## CoNiPd₂ [P2/m, No. 10]
DFT (r2SCAN) results
E_f: 0.02 eV atom⁻¹

## spinel ZnIn2O4 [Fd-3m]
DFT (r2SCAN) results
crystal density: 6.71 g/cm^3
formation energy ΔEcp relative to the most competing phases: 33 meV/atom
E_coh per atom: 4.28 eV atom⁻¹

## AuSbO₂ [Ama2, No. 40]
r2SCAN+rVV10 results
net magnetic moment μ: 0.00 μ_B/atom

## Zn₃O₂S [P3, No. 143]
r2SCAN+rVV10 results
crystal density: 5.11 g/cm^3
formation energy ΔEcp relative to the most competing phases: 39 meV/atom
E_coh per atom: 3.70 eV atom⁻¹

## Mg₂HfCrC₂N₂ [P6₃/mmc, No. 194]
DFT (r2SCAN) results
shear elastic modulus: 96 GPa
Young's modulus of elasticity: 244 GPa

## CaLuAgTe3 [R3m]
r2SCAN+rVV10 results
crystal density: 6.32 g/cm^3
formation energy ΔEcp relative to the most competing phases: 44 meV/atom
E_coh per atom: 4.18 eV atom⁻¹

## Li5BiO [Cmme]
DFT (r2SCAN) results
E_f: -1.17 eV atom⁻¹

## BaMnNi₃ZnGaGeAs [P4/nmm, No. 129]
DFT (r2SCAN) results
shear elastic modulus: 35 GPa
Young's modulus of elasticity: 90 GPa

## Mn₂Ni₂SbTe [F4̄3m, No. 216]
DFT (r2SCAN) results
bulk modulus B0: 109 GPa

## BeAl₂SiN₄ [I4̄2m, No. 121]
DFT (r2SCAN) results
bulk modulus B0: 219 GPa

## CaAs2Se4 [C2]
DFT (r2SCAN) results
net magnetic moment μ: 0.00 μ_B/atom

## Zr2PON [Pnma]
r2SCAN+rVV10 results
E_f: -2.29 eV atom⁻¹

## NbSbS₃ [Pnma, No. 62]
optB86b-vdW results
net magnetic moment μ: 0.00 μ_B/atom

## V₂P₃ [C2/m, No. 12]
the learned potential PET-OMATPES, at its own relaxed structure and not DFT's results
mean atomic volume of the MLFF-optimized structure: 13.20 Å^3/atom
E_f (MLIP energies, MLIP-relaxed geometries): -0.697 eV atom⁻¹
machine-learned force field energy above the hull of competing phases at MLFF-optimised geometries: 34 meV/atom

## Ba₂Ni₂O₅ [R32, No. 155]
hybrid DFT (HSE06) results
maximum on-site magnetic moment: 1.91 Bohr magnetons
magnetisation μ0M: 0.00 T
energy gain of the FM state over the most stable alternative spin configuration: -76 meV per magnetic atom

## Co₂PtS₃ [P4̄m2, No. 115]
r2SCAN+rVV10 results
E_f: -0.49 eV atom⁻¹